Simulation summary

orthorhombic IrRuO4 (Cmmm), neutral V(O) (next to 2 Ir and 1 Ru), 24-atom cell / r2SCAN / density of states within about 0.4 eV of the Fermi level 0.502 states/eV per atom